Computed values

Compound; Case; Method; Remark; Cu 2p3/2 core-level binding energy relative to EF (calibrated against one experimental peak) [eV]; XPS chemical shift of Cu 2p3/2 from the substrate component [eV]
bare Cu(111); "surface Cu atom (bonded to 9 Cu, and to Cd of the adsorbate; level with the adsorbate-free surface's top heavy atom; one of 3 alike) beside reacted CdMe2 (split into CH3Cd (on Cu) and CH3 (on Cu)), coverage 1.14 per nm²"; PBEsol ΔSCF on r²SCAN+rVV10 geometries; "its lab check passed, but had no case like this; other products may be lower"; 932.70; -0.11